- AgBiZrS₄ (No. 74): HSE computed direct band gap 1.49 eV, computed band-gap energy (incl. SOC) 1.32 eV, computed SOC-corrected minimum direct gap 1.44 eV
- Rb₂PbZnF₆ (No. 225): HSE computed direct band gap 6.30 eV, computed band-gap energy (incl. SOC) 5.08 eV, computed SOC-corrected minimum direct gap 5.55 eV
- calcium pentafluoroaluminate (No. 19): r²SCAN computed direct band gap 8.46 eV
- trimagnesium diborate (No. 167): HSE computed direct band gap 5.95 eV, computed band-gap energy (incl. SOC) 5.95 eV
- Sm3TaO7 (Cmcm): HSE (remark: 4f levels left out) computed direct band gap 5.37 eV, computed band-gap energy (incl. SOC) 4.96 eV, computed SOC-corrected minimum direct gap 5.21 eV
- InGaHfCl₆ (No. 149): HSE computed direct band gap 3.75 eV, computed band-gap energy (incl. SOC) 3.51 eV, computed SOC-corrected minimum direct gap 3.69 eV
- ZnBeCr₄S₈ (No. 216): HSE computed direct band gap 2.41 eV
- CsLaCdO₃ (No. 11): r²SCAN computed direct band gap 2.70 eV
- Np₂Cl₈F (No. 2): HSE computed direct band gap 0.31 eV
- K₂Tb₂ZrS₆ (No. 12): HSE (remark: 4f levels left out) computed direct band gap 3.10 eV
- LuO(OH) (P21/m): HSE computed direct band gap 5.60 eV, computed band-gap energy (incl. SOC) 5.50 eV
- ordered In₀.₅Al₀.₅Te (No. 122): r2SCAN+rVV10 computed direct band gap 1.67 eV, computed band-gap energy (incl. SOC) 1.31 eV